DFT results

orthorhombic N$_{4}$Ti$_{3}$V [Cmmm] / r2SCAN / density of states within about 0.2 eV of the Fermi energy: 0.478 states/eV per atom